Computed values

[r2SCAN meta-GGA] Al2BCSc in P63/mmc: net magnetization = 0.00 Bohr magnetons per atom
[DFT (PBE)] AlAs2CuMg in P3m1: formation energy per atom = -0.32 eV atom⁻¹
[r2SCAN meta-GGA] Cl3NaSc in Fddd: mass per unit volume = 2.47 g/cm³, ΔE vs. competing phases = 82 meV/atom, cohesive energy Ec = 3.89 eV atom⁻¹
[r2SCAN+rVV10] anti-Ruddlesden–Popper Ba4As2O in I4/mmm: bulk modulus B0 = 44 GPa
[r2SCAN meta-GGA] NaLiGeO3 in Cm: formation energy per atom = -2.00 eV atom⁻¹
[HSE06 hybrid DFT] NaRaSeF in R-3m: calculated minimum direct energy gap = 3.42 eV, mass per unit volume = 5.19 g/cm³
[HSE06 hybrid DFT] GeNaO6Re in P312: calculated minimum direct energy gap = 3.12 eV
[r2SCAN+U] Li2MnO6 in R-3: average volume per atom = 9.7 Å³ per atom